ordered PbHf₀.₈Zr₀.₂O₃ [R3c, #161] by r²SCAN -> bulk modulus 92 GPa
Na₇Bi₂Nb₅O₂₁ [R3, #146] by r²SCAN -> bulk modulus 79 GPa
Ti₃Tc₂Cd [P4/mmm, #123] by r²SCAN -> bulk modulus 151 GPa
LiSiBO4 [I-4] by r²SCAN -> bulk modulus 102 GPa
Zn(N₃)₂ [P2₁/c, #14] by r²SCAN+rVV10 -> bulk modulus 29 GPa
LaPt₃Be₂ [Imm2, #44] by r²SCAN -> bulk modulus 132 GPa
BaTi6O13 [P-1] by r²SCAN -> bulk modulus 137 GPa
Hg2ZnTe3 [Cc] by r²SCAN+rVV10 -> bulk modulus 46 GPa
ordered In₂Se₂.₅S₀.₅ [I4̄m2, #119] by r²SCAN -> bulk modulus 48 GPa
MoO₂ [Pbcn, #60] by r²SCAN+U -> bulk modulus 238 GPa
YCoC [P4₂/mmc, #131] by r²SCAN -> bulk modulus 136 GPa
Ni₃Ta₇O₂₀ [C2/m, #12] by r²SCAN -> bulk modulus 204 GPa
BeAl₂SnN₄ [I4̄2m, #121] by r²SCAN -> bulk modulus 187 GPa
α-Sr2V2O7 [P-1] by r²SCAN -> bulk modulus 58 GPa
WTc₂Si [Fm3̄m, #225] by r²SCAN -> bulk modulus 304 GPa
Pd₂HgAl [P4/mmm, #123] by r²SCAN -> bulk modulus 137 GPa
ordered Hf₁.₅Zr₁.₅W₂N₃S₄Br₂F [R3, #146] by r²SCAN -> bulk modulus 35 GPa
BaV(BO₃)₂ [R3̄, #148] by r²SCAN+U -> bulk modulus 107 GPa
Mg₇AlSbTe₇ [Pmm2, #25] by r²SCAN+rVV10 -> bulk modulus 40 GPa
TiNi₁₅Cu₁₄H₁₆ [P4, #75] by r²SCAN -> bulk modulus 186 GPa
K₂Sc₄S₅ [P3̄m1, #164] by r²SCAN+rVV10 -> bulk modulus 45 GPa
SrNb₃F₉ [P1̄, #2] by r²SCAN -> bulk modulus 28 GPa
CdPtO₂(OH)₂ [C2/c, #15] by r²SCAN+rVV10 -> bulk modulus 100 GPa
Al₃WMo₄O₂₀ [P1̄, #2] by r²SCAN+U -> bulk modulus 40 GPa